Task: estimate the PBEsol ΔSCF on r2SCAN+rVV10 geometries result for a surface Hf atom (bonded to 6 O, and to O of the adsorbate; 1.9 Å below the adsorbate-free surface's top heavy atom; one of 4 alike) beside intact adsorbed Cr(CO)6 on hydroxylated monoclinic HfO₂ (-111) facet with 2.3 terminal OH and 2.3 μ-OH groups per nm² (surface coverage 0.76 nm⁻²) (remark: its lab check passed, but had no case like this; a bond of the surface opens; less sure, as electrons probably drifted into a level that the hole pulls down; less sure for a transition metal in a compound).
Answer: hafnium 4f7/2 core-electron binding energy shift (ΔCEBE) from the same level in the substrate 0.09 eV